DFT results

| Formula | Symmetry | Method | Remark | Result |
|---|---|---|---|---|
| SnGeVO₆ | P4₂nm | r²SCAN+U | - | ∂Eg/∂p 2.8 meV/GPa; theoretical change in band gap per unit volumetric strain -0.66 eV; theoretical volume deformation potential of the minimum direct band gap -0.43 eV; d ln μ/d ln V of the magnetic moment μ 0.60; bulk modulus of elasticity 238 GPa |
| KNd(SO₄)₂·H₂O | P2₁/c | r²SCAN | 4f levels left out | ∂Eg/∂p 136 meV/GPa; theoretical change in band gap per unit volumetric strain -4.49 eV; theoretical volume deformation potential of the minimum direct band gap -4.51 eV; bulk modulus of elasticity 33.0 GPa |
| Cu2HgI4 | P-42m | r²SCAN+rVV10 | - | ∂Eg/∂p 42.3 meV/GPa; theoretical change in band gap per unit volumetric strain -1.11 eV; theoretical volume deformation potential of the minimum direct band gap -0.69 eV; bulk modulus of elasticity 26.3 GPa |
| K₂LiIrF₆ | Fm3̄m | r²SCAN | - | ∂Eg/∂p 25.8 meV/GPa; theoretical change in band gap per unit volumetric strain -1.46 eV; theoretical volume deformation potential of the minimum direct band gap -1.46 eV; bulk modulus of elasticity 56.5 GPa |
| CaSeF₆ | R3̄ | r²SCAN | - | ∂Eg/∂p -53.5 meV/GPa; theoretical change in band gap per unit volumetric strain 0.47 eV; theoretical volume deformation potential of the minimum direct band gap 0.70 eV; bulk modulus of elasticity 8.7 GPa |
| Ba3Ga4O9 | P-1 | r²SCAN | - | ∂Eg/∂p 25.9 meV/GPa; theoretical change in band gap per unit volumetric strain -1.94 eV; theoretical volume deformation potential of the minimum direct band gap -1.87 eV; bulk modulus of elasticity 75.2 GPa |
| La2GeO4(CO3) | P-1 | r²SCAN | - | ∂Eg/∂p 55.6 meV/GPa; theoretical change in band gap per unit volumetric strain -5.33 eV; theoretical volume deformation potential of the minimum direct band gap -5.33 eV; bulk modulus of elasticity 95.9 GPa |
| Ba₂TaMoO₆ | Fm3̄m | r²SCAN+U | - | ∂Eg/∂p -30.4 meV/GPa; theoretical change in band gap per unit volumetric strain 5.15 eV; theoretical volume deformation potential of the minimum direct band gap 4.20 eV; d ln μ/d ln V of the magnetic moment μ 0.28; bulk modulus of elasticity 169 GPa |